Computed values

Q: What does transition-state theory on optB88-vdW//r2SCAN+rVV10 give for bis(cyclopentadienyl)dimethylhafnium adsorbed on a full inhibitor layer of bis(dimethylamino)dimethylsilane (bound by SiMe2(NMe2)2 + H* → SiC4H12N* + C2H7N; 2.1 per nm²), less one molecule per cell, on a-SiO<sub>2</sub> slab with 4.1 surface OH per nm² (cell footprint 1.45 nm², gas pressure set to 10 Pa) (remark: not checked against measurements; one patch of a glass that a learned potential made; the reference layer relaxed to a lower form; the slab has a lower form; with estimated vibrations)?
A: The log10 of the equilibrium fractional coverage by the intact molecule, ignoring reactions (250 °C) is -4.2.

Task: estimate the transition-state theory on r2SCAN+rVV10 result for Mo(CO)6 adsorbed on amorphous Si<sub>3</sub>N<sub>4</sub> functionalized with fluorine at 4.3 atoms/nm² and NH at 4.3 groups/nm² (cell footprint 1.16 nm², gas pressure set to 10 Pa) (remark: not checked against measurements; one patch of a glass that a learned potential made; the slab has a lower form).
Answer: log10 of the equilibrium fractional coverage by the intact molecule, ignoring reactions (250 °C) -8.0

Task: estimate the transition-state theory on r2SCAN+rVV10 result for HfCl4 adsorbed on a full inhibitor layer of (dimethylamino)trimethylsilane (bound by SiMe3(NMe2) → SiC5H14N* + ½ H2; 2.0 per nm²) on bare W(110) slab (cell footprint 1.48 nm², gas pressure set to 10 Pa) (remark: not checked against measurements; it binds more strongly between the inhibitors; with estimated vibrations).
Answer: log10 of the equilibrium fractional coverage by the intact molecule, ignoring reactions (250 °C) -9.7

Q: What does transition-state theory on rev-vdW-DF2//r2SCAN+rVV10 give for tricarbonyl(trimethylenemethane)ruthenium adsorbed on a full inhibitor layer of butylamine (bound by BuNH2 → C4H10N* + ½ H2; 2.5 per nm²) on bare Ru(0001) (1.57 nm² cell, gas at 10 Pa) (remark: not checked against measurements; it binds more strongly between the inhibitors; with estimated vibrations)?
A: The log10 of the equilibrium fractional coverage by the intact molecule, ignoring reactions (250 °C) is -9.4.